formula  symmetry  case  theory  result
Hf₁₀C₆As₅  P2/m  -  DFT-r2SCAN  bulk modulus 156 GPa
LuCa₂SbO₆  P2₁/c  neutral O vacancy  DFT-r2SCAN  change of the net moment by a vacancy 0.00 μB